formula	symmetry	method	enthalpy of formation [eV atom⁻¹]
Mg2SnGeO6	R3	SevenNet-l3i5 (machine-learned potential)	-2.1